Calculated properties

| compound | symmetry | method | screening wavenumber [Å⁻¹] |
|---|---|---|---|
| lithium niobate-type MgGeO$_{3}$ | - | a fit to the RPA's screening (on r2SCAN's bands) | 1.48 |
| LBO (LiB$_{3}$O$_{5}$) | Pna2$_{1}$ | a fit to the RPA's screening (on r2SCAN's bands) | 1.46 |
| tetragonal KCN | P4/mmm | a fit to the RPA's screening (on r2SCAN's bands) | 1.28 |
| orthorhombic ZnMgS$_{2}$ | Pna2$_{1}$ | a fit to the RPA's screening (on r2SCAN's bands) | 1.23 |
| akimotoite (MgSiO$_{3}$) | - | a fit to the RPA's screening (on r2SCAN's bands) | 1.53 |
| sphalerite-type CdTe | - | a fit to the RPA's screening (on r2SCAN's bands) | 1.13 |
| tetragonal Hg$_{2}$GeTe$_{4}$ | I$\bar{4}$ | a fit to the RPA's screening (on r2SCAN's bands) | 1.15 |
| Sr5Bi6NiO12Br6 | Amm2 | a fit to the RPA's screening (on r2SCAN's bands) | 1.27 |
| pyrite-type GeO$_{2}$ | - | a fit to the RPA's screening (on r2SCAN's bands) | 1.55 |
| triclinic BeYSiBO$_{6}$ | P$\bar{1}$ | a fit to the RPA's screening (on r2SCAN's bands) | 1.51 |
| trigonal Zn$_{3}$TeS$_{2}$ | P3$_{1}$ | a fit to the RPA's screening (on r2SCAN's bands) | 1.24 |
| tetragonal Ga$_{2}$O$_{3}$ | I4/m | a fit to the RPA's screening (on r2SCAN's bands) | 1.32 |